Simulation summary

| Compound | Space group | System | Method | Remark | Result |
|---|---|---|---|---|---|
| Sc2SbSe | P-6m2, hexagonal | (11-20) surface, film thickness 3.9 Å | GGA-PBEsol | - | work function Φ 4.3 eV |
| ordered PtSe0.75S0.25 | P-1, triclinic | - | PET-OMat-S (machine-learned potential) | - | B0 123 GPa |
| beta-Ga2Se3 | - | substitutional Mo impurity at the Ga site (MoGa) (site 1 of 2), 1 of 12 replaced | LDA | doubtful: it includes the strain energy of another functional's geometry | substitutional energy 2.9 eV |
| In8Ir2CaSr | Pmm2, orthorhombic | - | PET-MAD-S 1.6 (machine-learned potential) | - | isotropic aggregate VS 2.121 km/s; Debye temperature ΘD from the average sound velocity 244.6 K |
| Pd4Cr | I4/m, tetragonal | (110) surface, film thickness 8.6 Å | r²SCAN | not the ground state | mean nearest-neighbour distance 2.670 Å; geometric slab thickness excluding atomic radii 7.546 Å; minimum atomic pair distance r_min 2.646 Å |
| Cu11NiLa | P-1, triclinic | neutral Ni on the Cu site (NiCu) (next to 12 Cu, 1 La and 1 Ni), periodic cell with 26 atoms | r2SCAN+rVV10 | - | density of states N(E) averaged over approximately EF ± 0.4 eV 0.399 states/eV per atom |
| In5FeSc | Pmmm, orthorhombic | - | HISS | - | density of states N(E) averaged over approximately EF ± 0.4 eV 0.278 states/eV per atom; largest atomic spin magnetic moment 2.925 Bohr magnetons |
| SnFeLa2O6 | R-3, rhombohedral | (11-20) surface, film thickness 8.7 Å | HSEsol | not the ground state; doubtful: the cell's symmetry or starting geometry may have kept it from a lower structure | calculated band gap 0.0 eV |
| AgAu3In8 | P422 | - | SG4 | - | highest zone-center phonon frequency of the computed cell 164.1 1/cm; energy of mixing ΔE_mix (reference states: AgIn2 and AuIn2, both in space group I4/mcm) -4.293 meV/atom |
| γ-AlTi | - | substitutional Ru impurity at the Ti site (RuTi), Ru doping level: 25% | r²SCAN | - | density of states N(E) averaged over approximately EF ± 0.4 eV 0.743 states/eV per atom |
| AgYTe2O8 | I-4, tetragonal | - | r²SCAN | - | a 5.269 Å; cell length c 11.38 Å |
| ordered Mg0.5Cd0.5Te | Pmc21, orthorhombic | substitutional Zn impurity at the Mg site (ZnMg), 1 of 8 replaced | HSE06 | - | calculated largest eigenvalue gap in the neighborhood of the Fermi level 2.283 eV; calculated occupied-unoccupied gap 2.283 eV |
| Pb7S5Se2 | C2/m | Bi substituting for Pb (site 1 of 4), 1 in 21 | r²SCAN | - | calculated largest eigenvalue gap in the neighborhood of the Fermi level 0.569 eV; calculated occupied-unoccupied gap 0.000 eV |
| Pb6Te3Se2S | Pmm2, orthorhombic | - | r2SCAN+rVV10 | doubtful: the cell and its end members may not have kept one structure | energy of mixing ΔE_mix (reference states: Pb2TeSe and Pb2TeS, both in space group Pmmm) 3.21 meV/atom |
| TiCaGeO5 | C2/c, monoclinic | substitutional Ta impurity at the Ti site (TaTi), 1 of 4 replaced | GGA-PBEsol | - | substitutional energy 1.2 eV |
| Ir6Ta7 | R-3m, rhombohedral | - | PET-OMat-S (machine-learned potential) | - | B0 261 GPa |